Calculated properties

## copper(I) hexafluoroantimonate (CuSbF6) (#225), Nb_{Sb} center, 1/4 substitution
HSE06 results
total spin magnetic moment of the cell: 0.000 μ_B
largest local magnetic moment (spin contribution): 0.000 μ_B

## CaSi2O5 (P-1), Sb substituting for Si (site 5 of 5), 1 in 8
SCAN+rVV10 results
total spin magnetic moment of the cell: 1 μ_B
largest local magnetic moment (spin contribution): 0.223 μ_B

## Ba2GeP2 (P21/c), Al substituting for Ge, 1 in 8
r2SCAN results
total spin magnetic moment of the cell: 1 μ_B
largest local magnetic moment (spin contribution): 0.086 μ_B

## BaInVF6 (P3m1), neutral F vacancy (site 1 of 2), 27-atom cell
PBEsol+U results
total spin magnetic moment of the cell: 7 μ_B
largest local magnetic moment (spin contribution): 2.671 μ_B

## CsClF2 (#166), S_{Cl} center, 1/8 substitution
PBEsol results
total spin magnetic moment of the cell: 1 μ_B
largest local magnetic moment (spin contribution): 0.370 μ_B

## copper(I) tetracyanoborate (CuBC4N4) (#215), Al_{Cu} center, 1/4 substitution
LDA results
total spin magnetic moment of the cell: 2 μ_B
largest local magnetic moment (spin contribution): 0.238 μ_B

## CdSn2O2Br2, N_{O} center in a sheet, x_N = 16.7%
LDA results
total spin magnetic moment of the cell: 1 μ_B
largest local magnetic moment (spin contribution): 0.309 μ_B

## CaNi8 (#139), neutral H_{i} center, 27 atoms/cell
HSE06 results
total spin magnetic moment of the cell: 16.3 μ_B
largest local magnetic moment (spin contribution): 0.832 μ_B

## Li4Ca2MgSi2N6 (#12), Pb_{Li} center, 1/12 substitution
r2SCAN results
total spin magnetic moment of the cell: 1 μ_B
largest local magnetic moment (spin contribution): 0.133 μ_B

## chalcopyrite magnesium silicon phosphide, Ir_{Mg} center, 1/10 substitution
WC results
remark: doubtful: the moment doesn't fit the electron count, so bands are partly filled on this k-mesh
total spin magnetic moment of the cell: 0.604 μ_B
largest local magnetic moment (spin contribution): 0.190 μ_B

## rock-salt CaO (Fm-3m), Sc substituting for Ca, 12.5% Sc
PBEsol results
remark: doubtful
total spin magnetic moment of the cell: 0.166 μ_B
largest local magnetic moment (spin contribution): 0.041 μ_B

## MgB2GeO6 (#148), neutral v_{B} center, 40 atoms/cell
PBEsol results
total spin magnetic moment of the cell: 3 μ_B
largest local magnetic moment (spin contribution): 0.760 μ_B

## MgCd2Zn3Se6 (#8), neutral v_{Zn} center (site 3 of 3), 36 atoms/cell
LDA results
remark: doubtful: the moment doesn't fit the electron count, so bands are partly filled on this k-mesh
total spin magnetic moment of the cell: 1.054 μ_B
largest local magnetic moment (spin contribution): 0.228 μ_B

## L12 Ni3Fe (Pm-3m), Mg substituting for Ni, 1 in 24
HSE06 results
remark: doubtful
total spin magnetic moment of the cell: 46.73 μ_B

## Ag2ZnI4 (Pmn21), Ga substituting for Zn, 1 in 4
TASK results
total spin magnetic moment of the cell: 1 μ_B
largest local magnetic moment (spin contribution): 0.295 μ_B

## TiMnCoSn (#216), neutral Mn_{Co} center, 32 atoms/cell
mBEEF results
remark: doubtful: the moment doesn't fit the electron count, so bands are partly filled on this k-mesh
total spin magnetic moment of the cell: 25.33 μ_B
largest local magnetic moment (spin contribution): 3.336 μ_B